First-principles data

r2SCAN meta-GGA run on B3 BeS finished: lattice contribution to the c-axis thermal conductivity at room temperature from Boltzmann transport theory at the r2SCAN level = 150.10 W/(m·K)